| Compound | Symmetry | Case | Functional | Remark | Result |
|---|---|---|---|---|---|
| amorphous phase of In-Ga-Zn-O with 1:3:6 cation stoichiometry | - | O atom (bonded to 1 In and 3 Zn; to 1 In and 2 Zn without the defect; 2.52 Å from the defect) at an O vacancy (charge +2; the missing O was bonded to 1 In and 3 Zn; nearest metals Zn at 2.2 Å, Zn at 2.2 Å, Zn at 2.3 Å, In at 2.4 Å and Zn at 3.0 Å) | r²SCAN | not checked against measurements; a learned potential made the glass; includes a lasting rearrangement of the glass; without the cell's charged background, about 0.2 eV higher per unit of positive charge; with the core hole its sign may differ | ΔEB(O 1s, initial state) with respect to the pristine-film O average 0.18 eV; defect-induced initial-state shift in the O 1s binding energy of the same atom 0.71 eV |
| ferroelectric LiTaO3 | R3c | Au on Li's site | r²SCAN with HSE06 band edges | spin-orbit coupling matters here, and is left out; less sure for a partly filled d or f shell; the host's gap is unsure | (0/+2) level relative to the valence band maximum 2.25 eV; (0/+2) level's depth below the conduction band minimum 3.19 eV |
| V_O in amorphous In-Ga-Mg-O (In:Ga:Mg = 1:1:1 at. ratio) | - | - | HSE06 (relaxed in HSE06) | a learned potential made the glass; not checked against measurements; the RPA puts such levels lower in energy; at some sites another trap is over 1 eV lower | SD of the (+2/0) CTL over sites 0.32 eV; σ of ε(+2/0) over sites, after any downhill hop at each charge 0.26 eV; site-to-site spread (SD) of the +2/0 CTL, both charge states held at one site 0.38 eV |
| F-terminated amorphous HfO2 (6.7 F nm⁻²) | - | intact adsorbed H2O2, θ = 0.84 nm⁻² | r²SCAN on r²SCAN+rVV10 geometries | one small patch, and a learned potential made the glass; the surface is metastable, as it has a lower form; a bond of the surface opens | ΔVL on adsorption with respect to the adsorbate-free substrate -0.44 eV |
| amorphous phase of In-Ga-Zn-O with 5:1:6 cation stoichiometry | - | Zn atom (with a share of the trapped electrons; neighbours O at 1.87, 2.04 and 2.10 Å; nearest metal In at 2.52 Å; 3.88 Å from the defect) at interstitial H (charge -1; as a hydroxyl; nearest metals Zn at 2.3 Å, Zn at 2.6 Å, In at 2.7 Å, In at 2.9 Å and In at 2.9 Å) | HSE06 ΔSCF on r²SCAN geometries | not checked against measurements; a learned potential made the glass; it may ionize in a larger cell; metals trap two of the electrons, and in HSE06 such forms are almost never as stable as charge +1; includes a lasting rearrangement of the glass; without the cell's charged background, about 0.2 eV higher per unit of positive charge | ΔEB(Zn 2p) with respect to the pristine-film Zn average -0.10 eV |
| defect complex of Sn_In and F near the interface of amorphous HfO2 on amorphous In2O3 | - | d_int = 6.6 Å (in a-In2O3, from interface #1) | TASK | one site in one model; a metastable level in HSE06; the glass itself may hold the carrier; the passivant doesn't stay bonded at the defect; includes a wider rearrangement of the stack; the same calculation in HSE06 missed its lab check | +1/0 CTL referenced to the VBM of amorphous In2O3 0.67 eV |
| reaction Ru(acac)2(CO)2* → Ru(acac)2(CO)* + CO* on Al-terminated RuAl(100) precovered with 11.2 H per nm² | - | 1.61 nm² cell, acac: acetylacetonate | harmonic transition-state theory on rev-vdW-DF2 | this method missed its lab check on clean surfaces' barriers; any barrier to entering the layer is left out; may be too fast, as any rise to the separated fragments isn't counted | log10(reaction probability per collision from the gas) at 300 °C, site blocking by the layer ignored 0.0 |
| cubic yttrium oxide | Ia-3, No. 206 | substitutional zirconium on the yttrium site (ZrY), 6-coordinate Y site, mean Y–O bond length 2.28 Å, spin-only moments 1 μB (charge 0) and 0 μB (charge -1), charge -1 in a higher-lying local minimum | HISS | a lower electronic state was found; such barriers missed their lab check, and real ones can be far lower | classical barrier for electron capture at charge state 0 (configuration-coordinate diagram) 0.22 eV; ΔEb for e⁻ capture (Marcus), initial charge state 0 0.19 eV |
| bare α-quartz SiO2(0001), closed by siloxane bridges | - | etch step (*O)2SiF2 + HF(g) → (*O)SiF3 + *OH (HF breaking the Si-O back bond; once the site has reacted with 2 HF), 1.44 nm² cell | r²SCAN+rVV10 | this method missed its lab check on barriers | E(TS) − E(adsorbed reactants) 0.79 eV; ΔETS vs. isolated reactants 0.51 eV; reverse barrier 0.92 eV |
| thermal ALD of ZrSi2 on Si-terminated ZrSi2(021) (axes c < a < b) from ZrCpCl3, then Si2Cl6, then H2 | - | doses: 10 Pa for 2 s then 100 Pa for 10 s then 100 Pa for 10 s, with 5 s purges | a mean-field microkinetic model on rev-vdW-DF2 (worse than guessing on published processes) | this model missed its lab check; the model has no sink for the precursor's carbon, so any that stays limits growth; no growth of ZrSi2, with solid C favoured; that may be false, as this functional puts deposition too far uphill | net growth per cycle of silicon at a deposition temperature of 400 °C 0.22 atoms/nm²; net growth per cycle of zirconium at a deposition temperature of 400 °C 0.12 atoms/nm² |
| 4H-silicon carbide | - | substitutional vanadium on the silicon site complexed with substitutional gallium on the silicon site, 4H polytype, charge -1, spin 1/2, on the hexagonal site of Si and the quasi-cubic site of Si, about Cs symmetry, nucleus: V with 4 C at 1.92 to 1.98 Å, part of the defect and with the most spin | PBEsol on HSE06 geometries | not checked against measurements | ⁵¹V nuclear quadrupole coupling constant (NQCC) -4.33 MHz |
| iron at the Σ3 (112)[1-10] symmetric tilt grain boundary in fcc copper | - | 1 solute atom per 0.63 nm² | r²SCAN | not checked against measurements | E_seg^FS (substitutional site in bulk Cu → most stable site on either fracture surface, negative = bound) -0.04 eV |